DFT results

| formula | space group | functional | ΔE_mix vs. Cmcm CaLu2O4 and Cmcm CaY2O4 [meV/atom] |
|---|---|---|---|
| LuY3Ca2O8 | Cm | r²SCAN | 1.037 |